First-principles data

Formula  System  Functional  Remark  Δz of CuO at 10.03 fs [angstrom]  Δz of CuO at 21.1 fs [angstrom]  Δz of CuO at 32.97 fs [angstrom]  Δz of CuO at 48.4 fs [angstrom]  Δz of CuO at 63.94 fs [angstrom]  Δz of CuO at 81.58 fs [angstrom]
clean Cu(111) + 9.1 O/nm²  recoil ejection of CuO from the surface, single trajectory, E_recoil = 11.09 eV, whole-group kick of CuO (shared ligands counted) outward along the normal, 6 Cu-Cu + 1 Cu-O + 2 O-Cu anchoring bonds, Cu depth 0.75 Å below the highest atom, 0.66 nm² cell at 0 K  r2SCAN molecular dynamics  may be off, as the trajectory didn't conserve energy well  0.510  1.03  1.52  2.08  2.55  3.00